Simulation summary

An In atom (bonded to 7 O; 3.67 Å from the defect) at an O vacancy holding one H (charge -1; as H on metal; the missing O was bonded to 1 In, 1 Ga and 1 Zn; nearest metals Zn at 1.6 Å, In at 2.0 Å, Ga at 2.5 Å, Zn at 3.1 Å and Zn at 3.5 Å) in a-InGaZnO4 obtained at a quenching rate of 270 K ps⁻¹ was studied in LAK on r2SCAN geometries (remark: such values missed their lab check, which had only other elements; a learned potential made the glass; it may ionize in a larger cell; metals trap two of the electrons, and in HSE06 such forms are almost never as stable as charge +1; includes a lasting rearrangement of the glass; the sign means little, as η is near 1), where its C_Q(¹¹⁵In) equals 105 MHz.